First-principles data

* rubidium gadolinium cadmium selenide (RbGdCdSe3) [Cmcm], (0 1 1) surface: r2SCAN+rVV10 surface energy 0.49 J/m²
* Sr2GdMoO6 [P21/c]: HSE06 theoretical band gap 1.11 eV
* La3Mg2Ag3In intermetallic [Amm2]: r²SCAN net moment 0.00 μB per atom
* bismuth copper nickel oxide (BiCu3Ni4O12) [Im-3]: r²SCAN shear modulus 96 GPa, Young's modulus 251 GPa
* orthorhombic indium orthovanadate: PBE0 theoretical band gap 5.60 eV
* calcium gallium tin nitride (Ca2GaSnN) [P21/m], neutral N vacancy, N-rich: r²SCAN defect formation energy 1.62 eV
* BaTa2O6 (barium metatantalate) [P-31m]: HSEsol energy of formation -3.18 eV per atom
* Ho3Cu4Ge4 [Immm]: r²SCAN elongation of the equilibrium shape 1.05, flatness of the equilibrium shape 1.13, share of the equilibrium shape on its main form of face 36 %, mean surface energy of the equilibrium shape 1.40 J/m², formation energy of a 5 nm particle -0.508 eV per atom, sphericity of the equilibrium shape 0.95